r2SCAN shifted to the HSE06 gap gives HfSc₂K₂S₆ (C2/m, No. 12) a direct absorption onset at α = 1 μm⁻¹ of 3.41 eV, a theoretical absorption onset relative to the band gap of 0.78 eV, a direct absorption onset at α = 10 μm⁻¹ of 3.47 eV, an α_dir(589 nm) of 0.00 per μm and a maximum theoretical PV efficiency for a 0.5-micrometer-thick absorber (direct absorption only) of 1.3 %.
r2SCAN+U gives Mn2FeTa6O18 (C2/m) a theoretical Eg of 2.18 eV.